Calculated properties

W at a substitutional site in alpha-germanium (RTA at 300 K, 1×10^20 uncharged defects per cm³, each with 2 unpaired electrons) was studied in r2SCAN + T-matrix and Boltzmann transport (remark: this method missed its lab check; leaves out scattering by the defect's spin or reorientation), where its frequency at which the cumulative κL reaches 50% of its total equals 1.1 THz and its Λph at 50% cumulative κph equals 580 nm.